Crystal & Symmetry & Method & Remark & Highest-frequency Γ mode without LO–TO splitting [cm⁻¹] \\
\hline
InAl3P2As2 & P3m1 & PBEsol & without LO-TO splitting & 424 \\